Formula; Symmetry; Case; Theory; Remark; Result
K3BAs2; C2/c; interstitial K; HSE06 hybrid DFT; -; "(+/0) level relative to the valence band maximum 1.96 eV; (+/0) level's depth below the conduction band minimum 0.14 eV"
Ba8RhPtAu2(001) surface; P2/m; top layer a half layer of Ba, then 2 Ba and RhPt; r2SCAN meta-GGA; -; vacuum work function 2.2 eV
CsBi2CuBr8; P-1; -; r²SCAN+rVV10; -; "nearest-neighbour bond length d(Cu–Br) 2.23 Å; nearest-neighbour bond length d(Bi–Br) 2.69 Å; nearest-neighbour bond length d(Cs–Br) 3.51 Å"
Ca2MgMoO6; P21/c; (10-1) surface, ending in O over O and O, from the bulk band edges; r2SCAN meta-GGA; -; CBM depth below vacuum 4.1 eV
IrS2; Pnma; S vacancy, Wyckoff 4c, x = 0.49, y = 0.25, z = 0.72, in the chemical potential limit that most favors the defect; r²SCAN with HSE06 band edges; further charges may be stable; "charge-state +2 formation energy (EF at the VB maximum) 2.10 eV; charge-state 0 formation energy (EF at the VB maximum) 1.76 eV; charge-state -1 formation energy (EF at the VB maximum) 2.92 eV; charge-state -2 formation energy (EF at the VB maximum) 4.14 eV"
KBaFeO3(021) surface; Cmce; top layer Ba, then O, from the bulk band edges; HSE06 hybrid DFT; -; valence band maximum below the vacuum level 4.1 eV
BaAlNbO5; C2/c; substitutional Si on the Al site; HSE06 hybrid DFT; further charges may be stable; "(+/0) level relative to the valence band maximum 3.98 eV; (+/0) level's depth below the conduction band minimum 0.50 eV"
C14H28Co3N6O20P4; P-1; neutral H vacancy, Wyckoff position 2i (0.25, 0.17, 0.82), H-rich limit; r²SCAN+rVV10; -; formation energy 1.4 eV
orthorhombic antiperovskite Ca3AsN; -; substitutional O on the N site; HSE06 hybrid DFT; further charges may be stable; "(+/0) level relative to the valence band maximum 1.70 eV; (+/0) level's depth below the conduction band minimum 0.00 eV"
211 MAX phase V2AlC; -; dilute substitutional N on the C site; r2SCAN meta-GGA; -; "solution energy referenced to the solute chemical potential at saturation 0.02 eV; volume change -1.6 Å³ per solute atom"
SrNiF6; R-3m; F vacancy; r²SCAN with HSE06 band edges; -; "no. of unpaired electrons for defect charge +1 0.00; no. of unpaired electrons for defect charge 0 1"
GdAlO3(001) surface; Imma; top layer a half layer of O, then O; r2SCAN meta-GGA; -; surface energy γ 1.8 J/m²
Nb2B3; Cmcm; -; r2SCAN meta-GGA; -; "first-neighbor distance r(B–B) 1.80 Å; nearest-neighbour bond length d(Nb–B) 2.37 Å"
bixbyite Sc2O3; -; substitutional Al on the Sc site neighboring a Sc vacancy; r2SCAN meta-GGA; -; "binding energy Eb (energy released on pairing) for Al_Sc[0] + V_Sc[0] -> (Al_Sc-V_Sc)[0] 0.42 eV; binding energy Eb (energy released on pairing) for Al_Sc[0] + V_Sc[3-] -> (Al_Sc-V_Sc)[3-] -0.17 eV"
Mg2SnSiP4; I-4; P vacancy, in the growth environment that most promotes this defect; r²SCAN with HSE06 band edges; -; charge-state -3 formation energy (EF at the VB maximum) 9.60 eV
La2AgBiS5(101) surface; Pnma; top layer 2 S, then S, from the bulk band edges; HSE06 hybrid DFT; -; CBM depth below vacuum 4.3 eV